Computed values

Q: What does DFT (r2SCAN) give for RhPt (R-3m)?
A: The net magnetic moment is 0.00 μB/atom.

Task: estimate the r2SCAN+U result for Ca2ScUO6 (P2_1/c).
Answer: net magnetic moment 0.10 μB/atom

Q: What does DFT (r2SCAN) give for Mg3CrHf2N6 (C2/m)?
A: The net magnetic moment is 0.17 μB/atom.

Q: What does DFT (r2SCAN) give for Sr6Ca2Mg (P4_2/mnm)?
A: The net magnetic moment is 0.04 μB/atom.

Q: What does DFT (r2SCAN) give for Zr2TiGa2 (Immm)?
A: The net magnetic moment is 0.00 μB/atom.

Q: What does DFT (r2SCAN) give for Cs4KHg3F12 (Im-3m)?
A: The net magnetic moment is 0.05 μB/atom.

Task: estimate the r2SCAN+rVV10 result for SrGdAgTe3 (Cmcm).
Answer: net magnetic moment 0.00 μB/atom

Task: estimate the DFT (r2SCAN) result for SrCoN (P4_2/mmc).
Answer: net magnetic moment 0.00 μB/atom

Q: What does r2SCAN+U give for Na3Ni5O10 (P-1)?
A: The net magnetic moment is 0.00 μB/atom.

Task: estimate the r2SCAN+U result for CaW(PO4)2 (C2/m).
Answer: net magnetic moment 0.00 μB/atom

Q: What does DFT (r2SCAN) give for HfRhIrSn (F-43m)?
A: The net magnetic moment is 0.00 μB/atom.

Task: estimate the DFT (r2SCAN) result for CoNiGa3 (Imma).
Answer: net magnetic moment 0.00 μB/atom

Task: estimate the r2SCAN+rVV10 result for Rb4Cu3Cl10 (I4/mmm).
Answer: net magnetic moment 0.05 μB/atom

Q: What does r2SCAN+rVV10 give for Na3CePa2Te6 (C2/m)?
A: The net magnetic moment is 0.00 μB/atom.

Q: What does r2SCAN+U give for Li5NiF8 (Cmmm)?
A: The net magnetic moment is 0.07 μB/atom.

Task: estimate the r2SCAN+U result for 12R-Cs2NaCrF6.
Answer: net magnetic moment 0.30 μB/atom